4H-silicon carbide, pair made of a carbon monovacancy and a substitutional vanadium impurity at the silicon site, on the hexagonal C and hexagonal Si sites, magnetic moment 0 μB in the -1 charge state and 1 μB in the -2 state, metastable configuration at charge -2 by HSE (remark: from an extrapolated curve; such barriers missed their lab check, and real ones can be far lower) => classical capture barrier from the configuration-coordinate curves (electron capture at charge -1) 0.02 eV
aluminum nitride, substitutional platinum impurity at the aluminum site, charge state +1, 2 unpaired electrons by r²SCAN => distance from Pt to N (the nearest N) 2.04 Å, stretching force constant between Pt and N (the nearest N) 10.0 eV/Å², distance from Pt to N (the 2nd to 4th nearest N) 2.06 Å, stretching force constant between Pt and N (the 2nd to 4th nearest N) 6.4 eV/Å²